α-cristobalite SiO2(101) with 4.9 F per nm², etch step (*O)3SiF + CH3F(g) → (*O)2SiF2 + *OCH3 (CH3F breaking the Si-O back bond), 1.63 nm² cell by transition-state theory on HSE06-D3(BJ)//r2SCAN+rVV10 (remark: r2SCAN+rVV10 missed its lab check on barriers) → log base 10 of the number of barrier crossings per second per open site from the gas at 25 °C and 1 Torr -43.1, log base 10 of the number of barrier crossings per second per open site from the gas at 250 °C and 1 Torr -23.4, log base 10 of the number of barrier crossings per second per open site from the gas at 600 °C and 1 Torr -12.7, log₁₀ of the surface reaction rate constant k (s⁻¹) from the adsorbed state at 25 °C -36.7, log₁₀ of the surface reaction rate constant k (s⁻¹) from the adsorbed state at 250 °C -15.9
free-standing (112) slab of tetragonal (P42/nmc) HfO₂ with 8 cation layers, Miller indices referred to a 3.6 × 3.6 × 5.2 Å cell, 1 H₂O adsorbed per 36 Å² surface cell on each side by r2SCAN+rVV10 (remark: not checked against measurements; it may have no barrier to the lower form; sensitive to the arrangement of H; only metastable) → average bond distance in metal layer 7 counting from the face with the higher vacuum energy 2.101 angstrom, average bond distance in metal layer 8 counting from the face with the higher vacuum energy 2.075 angstrom
O in place of N at the 180° domain wall on (21-30) in wurtzite AlN, an IDB* with a kink every 2½ cells, whose step moves those kinks, at -2% biaxial strain across the polar axis, charge +1, one defect per 81 Å² of wall by r2SCAN+rVV10 (remark: not checked against measurements; uncorrected for its images' field, which can attract the wall) → domain-wall step barrier through the defect, easier direction 1.077 eV, ΔE‡ of the domain-wall step through the defect, harder direction 1.080 eV, overall activation energy for the domain wall to cross the defect, easier direction 1.413 eV, overall barrier to wall passage through the defect, higher-barrier direction 1.459 eV
clean Cu(100), ordered monolayer of the phosphonic acid C8H19O3P (R-PO(OH)2 → RPO3H* + ½ H2, R = octyl), 3.94 molecules/nm², 1 per cell by optB88-vdW on rev-vdW-DF2 geometries (remark: this kind of calculation missed its lab check; such changes were mostly too negative; noisy by about 0.05 eV) → work function change upon coating -1.39 eV
amorphous InGaZnO4 (cooled at 270 K/ps), O atom (neighbours Zn at 2.00 Å (which has 4 O), Ga at 2.00 Å (5 O), In at 2.12 Å (6 O), Zn at 2.22 Å (4 O)), defect-free, quenched sample 4, rearranged to a lower form, 1 eV broadening, energy scale calibrated to ZnO's measured peak by LAK with a full core hole on r2SCAN geometries (remark: not checked against measurements; a learned potential made the glass) → O K-edge XANES peak height (absolute cross section, peak 1 of 3) 1.00 Mb, O K-edge absorption cross section at the 2nd of 3 peaks 0.82 Mb, O K-edge absorption cross section at the 3rd of 3 peaks 0.84 Mb
CH₃C(O)₂CC(CH₂)O* dissociation into CH₃C(O)O* and CH₂C(C)O* on Rh(211) by rev-vdW-DF2 (remark: this method missed its lab check) → forward activation barrier from the adsorbed reactant 0.59 eV
AlH₃F* → AlH₃* + F* on W(110) by harmonic transition-state theory on RPBE//rev-vdW-DF2 → log10 k_fwd (s⁻¹) at 200 °C 0.4, log10 k_fwd (s⁻¹) at 300 °C 2.6, log10 k_fwd (s⁻¹) at 400 °C 4.1, lg(k_rev/s⁻¹) at 300 °C, site-normalised, unit coverages 11.5
N-Ga3 dangling bond near the polar Al₀.₂₅Ga₀.₇₅N/Si₃N₄ interfaces, 0.9 Å into the Al0.25Ga0.75N from interface 2, the N face, (000-1), of Al0.25Ga0.75N against Si3N4, total charge 0, reaction: N• + H2 → N-H + H by r2SCAN+rVV10 (remark: one path at one site in one model; the released atom ends up bonded, not free; not checked against measurements) → transition-state energy, ETS, with the bare neutral dangling bond and H₂ in the gas phase as the energy zero 0.68 eV, relative energy of the final state (zero: separated neutral dangling bond and H₂ gas molecule) -0.38 eV, total-energy change from separated reactants to separated products 0.03 eV
substitutional Mg on the Al site at the 180° domain wall lying in the (10-10) plane of wurtzite AlN, zigzag IDB* kept flat while moving past a defect of charge -1, one per 93 Å² of wall, crystal biaxially strained by +2% in the basal plane by LDA on r2SCAN+rVV10 geometries (remark: not checked against measurements) → energy barrier for moving the defect-free domain wall over the same wall area 2.367 eV
GaF3(01-12) at its sixfold site, reaction GaCl* + 2 F* → Ga vacancy + GaF2Cl(g) at a top Ga atom (originally bonded to 6 F), 2.01 nm² cell by HSE06-D3(BJ)//r2SCAN+rVV10 (remark: not checked against measurements) → desorption energy of the etching product 3.95 eV
YF₃ (010), reaction Y* + 3 F* + 3 Si(CH3)3(OCH3)(g) → Y vacancy + Y(OCH3)3(g) + 3 SiF(CH3)3(g) at a top Y atom (originally bonded to 8 F), in-plane supercell area: 1.66 nm2 by ωB97M-V//r2SCAN+rVV10 (remark: r2SCAN+rVV10 missed its lab check on which materials etch) → overall reaction energy per atom removed 6.84 eV
orthorhombic Ba₂Cu₃P₄ (space group Ibam), r2SCAN-relaxed structure, c < a < b by r2SCAN with spin–orbit coupling + Boltzmann transport with a constant relaxation time (remark: the same calculation in r2SCAN missed its lab check on Hall coefficients for a constant mean free path) → ordinary RH at 295 K (H ∥ a, low-field limit, negative if electron-like) 7.66 ×10⁻¹⁰ m³/C, ordinary Hall effect (OHE) coefficient in a weak b-axis magnetic field at 295 K (negative for electrons) 10.2 ×10⁻¹⁰ m³/C, low-field ordinary Hall coefficient RH at 295 K for B ∥ c 10.4 ×10⁻¹⁰ m³/C, ordinary Hall effect (OHE) coefficient averaged over orientations at 295 K (weak field, negative for electrons) 9.41 ×10⁻¹⁰ m³/C
reaction Mo((CH3)3CN)2(C2H5)Cl* → Mo((CH3)3CN)2Cl* + C2H5* on Mo(110) by harmonic transition-state theory on r2SCAN+rVV10//rev-vdW-DF2 (remark: the same calculation in rev-vdW-DF2 missed its lab check on barriers; an earlier saddle may be higher) → lg(k_rev/s⁻¹) at 300 °C, site-normalised, unit coverages 6.2
polar Pca2₁ orthorhombic Hf₀.₅Zr₀.₅O₂, mechanically free, single Hf₁₆Zr₁₆O₆₄ SQS, monodomain, long axis as 1, polarization as 3, sign of P taken from the fluorite reference by DFT (LDA) (remark: not checked against measurements) → second-order elastic constant C44 92 GPa, second-order elastic constant C55 98 GPa, second-order elastic constant C66 138 GPa
aqueous oxidation of the Si-Si bond of SiH3-SiH3 (a cluster model of silicon) by H2O2 with NH3, extra explicit H2O: 3, etchant: 1 M and preassociated, oxidation: multistep by ωB97M-V/C-PCM//B3LYP-D4 (remark: this method missed its lab check; the change with temperature is unreliable) → base-10 logarithm of the per-bond Eyring rate in s⁻¹ at 80 °C and a pre-associated etchant concentration of 1 mol L⁻¹ -1.4
pre-reaction complex of the gas-phase reaction HfI₄ + SiH(OSiH₃)₃ → HfHI₃ + SiI(OSiH₃)₃, singlet; second reactant: a molecular model of a hydride; surface modeled: silica by ωB97X-D3(BJ) → Hf–I distance (bond broken in the reaction) 2.70 angstrom, Mayer bond order of the reaction's scissile Hf–I bond 1.10, Si–H distance (bond broken in the reaction) 1.46 angstrom, Mayer bond order of the reaction's scissile Si–H bond 0.95, d(Hf–H) for the bond formed by the reaction 3.13 angstrom, Mayer bond order (MBO) of the Hf–H bond created during the reaction 0.04